Zn3CoS4 in I-42m (temperature: 300) was studied in r²SCAN (remark: without scattering by spins), where its highest principal lattice thermal conductivity (LTC) at 300 K from an r2SCAN phonon BTE calculation equals 36.25 W/m·K, its isotopically pure average lattice thermal conductivity at 300 K (r2SCAN, BTE) equals 39.14 W/m·K, its lattice thermal conductivity κa at 300 K from r2SCAN BTE calculations equals 36.25 W/m·K, its phonon thermal conductivity along b at 300 K from r²SCAN Boltzmann transport calculations equals 36.25 W/m·K and its r2SCAN BTE lattice thermal conductivity along c at 300 K equals 34.95 W/m·K.
TiCuB in Cmcm was studied in r²SCAN, where its rigidity modulus equals 138 GPa and its Young's modulus of elasticity equals 335 GPa.
A (510)-oriented surface of Ni3Pt7 in C2/m was studied in r²SCAN, where its work function equals 5.29 eV.
Within HSE, Ru2TiSn in P63/mmc is found to have a calculated band-gap energy of 0.00 eV.
Within r²SCAN, a (021)-oriented surface of LaBiO4 in C2/c is found to have a surface energy σ of 0.71 J/m2.
Within r2SCAN+rVV10, LiBiSiS4 in P4/nbm is found to have a formation enthalpy of -0.79 eV/atom.
Within r²SCAN, Mg2GaSbN4 in Pc (temperature: 300) is found to have a r2SCAN BTE lattice thermal conductivity along c at 300 K of 51.04 W/m·K.
Cr4Ti5GeO18 in P1 was studied in HSE06, on the structure from r2SCAN, where its electronic dielectric constant equals 5.26.
Within r2SCAN+rVV10, NaW3Te3 in P63/m is found to have a formation enthalpy of -0.28 eV/atom.
Within DD-RSH-CAM with spin-orbit coupling, Na2SbBr5 in P-1 is found to have a calculated band-gap energy of 3.27 eV.
Within r2SCAN+rVV10, rock-salt CdTe in Fm-3m is found to have a formation enthalpy of -0.40 eV/atom. Experimentally, CdTe (F-43m) has a formation enthalpy of -102 kJ/mol (298 K).
Within r2SCANh, ordered In0.4Al0.6As in Imm2 is found to have a formation enthalpy of -0.55 eV/atom.
Within r2SCAN+rVV10 with the gap of HSE06, with independent particles, CuGe3N4 in Aea2 is found to have an optical constant k of the film at 193 nm of 0.98 and a film refractive index at 193 nm of 2.56.
Within a fit to the RPA's screening (on r2SCAN's bands), Be2NiO3 in P-4m2 is found to have a range-separation parameter of the model dielectric function of 1.43 Å⁻¹.
WAlB MAB phase was studied in r2SCAN+rVV10, where its cell volume per atom equals 11.5 Å³ per atom.
LiMgBr3 in R-3 was studied in HSE, where its calculated band-gap energy equals 5.59 eV.